Computed values

| crystal | symmetry | functional | frequency of the lowest Γ-point optical mode (negative values denote imaginary frequencies) [cm^-1] |
|---|---|---|---|
| Mo<sub>6</sub>WTa<sub>2</sub> | C2/m, monoclinic | EAM (force field) | 121.3 |